Calculated properties

Ti3Pd2In3 (Immm) by r²SCAN -> maximum spin moment within an atomic sphere 1.11 μB
Sc2PuS4 (Cmcm) by r²SCAN -> maximum spin moment within an atomic sphere 5.00 μB
VRhPt6 (P4/mmm) by r²SCAN -> maximum spin moment within an atomic sphere 1.42 μB
FrGdHgS3 (Cmcm) by r²SCAN+rVV10 -> maximum spin moment within an atomic sphere 6.96 μB, E(best non-AM order) − E(best AM order) -1.3 meV per magnetic atom
Cs3Sc2USe6 (C2/m) by r²SCAN+rVV10 -> maximum spin moment within an atomic sphere 2.62 μB
Ni4PtSe8 (C2/m) by r²SCAN -> maximum spin moment within an atomic sphere 0.26 μB
UPtIn (P-62m) by r²SCAN -> maximum spin moment within an atomic sphere 2.41 μB
YMnAu4 (P4/mmm) by r²SCAN -> maximum spin moment within an atomic sphere 4.27 μB